compound & space group & system & theory & result \\
\hline
CuCo$_{2}$Ge$_{2}$ & No. 51 & biaxial ε$_{∥}$ = +0.8%, (100) plane & PBE & V/N 13 Å³ per atom \\
Mo$_{3}$Ag & No. 10 & uniaxially strained by +1.5% along [100] & PET-MAD-S 1.6 (machine-learned potential) & strain energy per atom 1.818 meV atom⁻¹; uniaxial stress (tension positive) 2.380 GPa \\